DFT results

a single layer of SnS-type SnTe (at +4% strain along the armchair axis with the other axis held, uniform polarization reversal at fixed lattice, s is the path length over all atoms) was studied in r2SCAN+rVV10 (remark: not checked against measurements), where its energy at reaction coordinate s = 0.08 Å with respect to the initial structure equals 7.7 meV per 4-atom cell, its energy at reaction coordinate s = 0.17 Å with respect to the initial structure equals 26.1 meV per 4-atom cell, its energy at reaction coordinate s = 0.25 Å with respect to the initial structure equals 44.2 meV per 4-atom cell, its energy at reaction coordinate s = 0.34 Å with respect to the initial structure equals 58.1 meV per 4-atom cell and its energy at reaction coordinate s = 0.44 Å with respect to the initial structure equals 61.9 meV per 4-atom cell.